DFT results

H-covered diamond(111), reaction CH3(g) + H* → CH4(g) (abstraction by a radical) at a surface C atom, surface cell area 0.88 nm² / ωB97M-V//r2SCAN+rVV10 with a CCSD(T) cluster correction (remark: not checked against measurements) / energy of adsorption before reaction, with negative values for bound states: -0.13 eV / reaction energy with both reactants and products at infinite separation: -0.15 eV / E$_{rxn}$ with the gaseous product still adsorbed, relative to the separated reactants: -0.32 eV / desorption energy of the gaseous product: 0.17 eV
4H-SiC, tungsten on the silicon site (W$_{\mathrm{Si}}$), 4H polytype, charge -1, spin 3/2, on the hexagonal site of Si, about C3v symmetry, nucleus: W with 4 C at 2.03 to 2.09 Å, part of the defect and with the most spin / PBEsol on HSE06 geometries (remark: transition-metal guests' couplings missed their lab check; a mean over unlike nuclei or directions; much of the isotropic part may be the PAW potential's error; the PAW potential made test molecules' isotropic parts too large; the orbital term is left out, and may be large; the isotropic part lacks core polarization) / isotropic hyperfine parameter a for ¹⁸³W: -33.9 MHz